r2SCAN+rVV10 predicts that the Zn$_{4}$(P$_{2}$S$_{6}$)$_{3}$ (111) surface in #12 (outermost layer a half-occupied layer of S, subsurface S (out of ZnS), Zn (out of ZnS), PS, a half-occupied layer of S and S) has an isotropic surface stress f (tensile positive) of 0.0 N/m.

r2SCAN meta-GGA gives the CuTaO$_{3}$ (001) surface in #12 (outermost layer a half-occupied layer of Cu, subsurface O) an isotropic surface stress f (tensile positive) of 1.2 N/m.

r2SCAN meta-GGA predicts that the tetragonal Cr$_{2}$B (100) surface (outermost layer a half-occupied layer of B, subsurface Cr) has an isotropic surface stress f (tensile positive) of 2.2 N/m.

r2SCAN meta-GGA predicts that the (100) surface of Li2Sr3 in P42/mnm (ending in Sr over Sr and 2 Li) has an isotropic surface stress f (tensile positive) of 0.2 N/m.

r2SCAN meta-GGA gives the CrIr$_{3}$ (110) surface in #221 (outermost layer a half-occupied layer of Ir, subsurface CrIr) an isotropic surface stress f (tensile positive) of 1.7 N/m.

r2SCAN meta-GGA predicts that the α-Mg$_{2}$C$_{3}$ (110) surface (outermost layer Mg, subsurface C) has an isotropic surface stress f (tensile positive) of 0.2 N/m.

r2SCAN meta-GGA predicts that the TaNb$_{2}$B$_{4}$ (101) surface in #71 (outermost layer B, subsurface Nb) has an isotropic surface stress f (tensile positive) of 3.3 N/m.

r2SCAN meta-GGA gives the ramsdellite-type TiO$_{2}$ (101) surface (outermost layer O, subsurface TiO) an isotropic surface stress f (tensile positive) of -0.4 N/m.

r2SCAN meta-GGA predicts that the TiAl3-type VPd$_{3}$ (001) surface (outermost layer a half-occupied layer of Pd, subsurface VPd) has an isotropic surface stress f (tensile positive) of 1.9 N/m.

r2SCAN meta-GGA predicts that the (001) surface of Ti4NiIr3 in I4/mmm (ending in half a plane of Ir over 2 Ti, NiIr, 2 Ti, 2 Ir and 2 Ti) has an isotropic surface stress f (tensile positive) of -1.0 N/m.

r2SCAN meta-GGA predicts that the Cu$_{3}$PSe$_{4}$ (001) surface in #121 (outermost layer a half-occupied layer of Cu, subsurface 2 Se) has an isotropic surface stress f (tensile positive) of 0.1 N/m.

r2SCAN meta-GGA gives the LaRh (110) surface in #63 (outermost layer La, subsurface Rh) an isotropic surface stress f (tensile positive) of 1.8 N/m.